[DFT-r2SCAN] β-Si3N4 [P63/m], Pb on Si's site (remark: this charge state isn't settled): nearest-neighbor Pb-N distance (charge state +1) = 2.02 Å, displacement of Pb from the lattice site in charge state +1 = 0.14 Å